First-principles data

| Crystal | Symmetry | System | Theory | Remark | Result |
|---|---|---|---|---|---|
| GaInZnO₄ | R3m | substitutional Er on the Ga site, modeled as ordered, uncharged defects at 1E20/cm³ | HSE06 (partly with r2SCAN force constants) + T-matrix and Boltzmann transport | the same calculation in r2SCAN missed its lab check; the real, disordered material conducts heat much less well | mean phonon-defect scattering rate from the mass change alone (1 THz) 0.20 ns⁻¹; mean phonon-defect scattering rate from the mass change alone (1.5 THz) 1.3 ns⁻¹ |
| zinc-blende InAs | F4̄3m | substitutional Gd on the In site, charge q = 0, n_def = 1×10²⁰ cm⁻³ | r2SCAN + T-matrix and Boltzmann transport | this method missed its lab check; the host's gap nearly or wholly closes in this functional | mean phonon-defect scattering rate from the mass change alone (0.5 THz) 0.0095 ns⁻¹; mean phonon-defect scattering rate from the mass change alone (1 THz) 0.36 ns⁻¹; mean phonon-defect scattering rate from the mass change alone (1.5 THz) 7.6 ns⁻¹; mean phonon-defect scattering rate from the mass change alone (2 THz) 4.0 ns⁻¹ |
| zinc-blende GaAs | F-43m | Cr on Ga's site, neutral, 3 unpaired electrons, 1e20 defects/cm³ | r2SCAN + T-matrix and Boltzmann transport | this method missed its lab check; leaves out scattering by the defect's spin or reorientation; rough, as its electronic state depends on the k-points | mean phonon-defect scattering rate from the mass change alone (0.5 THz) 0.00071 ns⁻¹; mean phonon-defect scattering rate from the mass change alone (1 THz) 0.013 ns⁻¹; mean phonon-defect scattering rate from the mass change alone (1.5 THz) 0.10 ns⁻¹; mean phonon-defect scattering rate from the mass change alone (2 THz) 0.73 ns⁻¹; mean phonon-defect scattering rate from the mass change alone (3 THz) 3.5 ns⁻¹; mean phonon-defect scattering rate from the mass change alone (4 THz) 0.55 ns⁻¹ |
| ZB InP | - | substitutional As on the In site, 1 × 10²⁰ cm⁻³ defects in the +1 charge state, 1 unpaired electron each, excluding scattering by free carriers | r2SCAN + T-matrix and Boltzmann transport | this method missed its lab check on dopants that give free carriers; leaves out scattering by the defect's spin or reorientation | mean phonon-defect scattering rate from the mass change alone (0.5 THz) 0.0062 ns⁻¹; mean phonon-defect scattering rate from the mass change alone (1 THz) 0.13 ns⁻¹; mean phonon-defect scattering rate from the mass change alone (1.5 THz) 1.1 ns⁻¹; mean phonon-defect scattering rate from the mass change alone (2 THz) 8.3 ns⁻¹; mean phonon-defect scattering rate from the mass change alone (3 THz) 36 ns⁻¹ |